First-principles data

WC predicts that the (001) surface plane of Co2Mo (Cmcm) (10.2 Å film) (remark: doubtful: it includes the strain energy of another functional's geometry) has an E_surf of 3.06 J m-2. r²SCAN gives neutral O in an interstitial position in Mg2PRu2 (C2/m) (30-atom cell) a DOS near EF (about ±0.4 eV) of 0.387 states/eV per atom. HSE predicts that Ga on the Nb site (site 1 of 3) in pentaniobium trisilicide (Nb5Si3) (Fmmm) (1 in 20) has an energy of substitution of 2.36 eV. GGA-PBEsol predicts that a neutral Ti vacancy in Ta3TiV2C6 (P3m1) (48-atom cell, from the pure elements) has an energy of formation of 6.78 eV. r²SCAN predicts that the (010) surface plane of MoTa3W2 (Cmmm) (6.8 Å film) has a DOS near EF (about ±0.2 eV) of 0.960 states/eV per atom. PET-OMat-S+D3(BJ) (machine-learned potential) predicts that ordered Mg0.2Cd0.6Hg0.2Se0.2Te0.8 (P1) has a V/N of 33.0 Å³ per atom. GGA-PBEsol predicts that BaNi2P3 (P2_1/c) has an average distance between Ni and its 4 nearest neighbours of 2.198 Å. r2SCAN+D3(BJ) predicts that the (0001) surface of Cu (R-3m) (12.4 Å film) has an E_surf of 2.15 J m-2. Experimentally, Cu (Fm-3m) has a mean surface energy of 1.67 J/m² (solid-vapour, used for boundary data at 1065 C). GGA-PBEsol predicts that the (110) surface plane of In4Sc5Zr (P4/mmm) (7.0 Å film) has an E_surf of 1.22 J m-2. HSE predicts that AgAuCu2Pt3 (P1) (remark: doubtful: it includes the strain energy of another functional's geometry) has an excess enthalpy over a mechanical mixture of C2/m Pt3Ag2Cu2 and C2/m Pt3Au2Cu2 of -2.827 meV per atom. PBEsol+D3 gives AsSe2 (C2/m) (remark: doubtful: it includes the strain energy of another functional's geometry) a formation energy per atom of -0.04 eV/atom. r2SCAN+SOC gives Sc2SbS (Pmmn) a DOS near EF (about ±0.4 eV) of 0.463 states/eV per atom. MACE-MPA-0 (machine-learned potential) predicts that LaYO3 (R-3) has a V/N of 16.4 Å³ per atom. HSE predicts that the (111) surface plane of Ir3Rh (Pm-3m) (4.4 Å film) (remark: doubtful: it includes the strain energy of another functional's geometry) has an E_surf of 2.57 J m-2. GGA-PBEsol predicts that the (100) surface plane of AuCaZn3 (I4mm) (4.1 Å film) (remark: doubtful) has a DOS near EF (about ±0.2 eV) of 0.519 states/eV per atom. GW (G₀W₀@HSE06) predicts that Fe on the Pd site in H4Na2Pd (I4/mmm) (1 in 4) has a computed widest gap in the density of states around EF of 1.917 eV and a computed electronic gap between occupied and empty levels of 1.917 eV.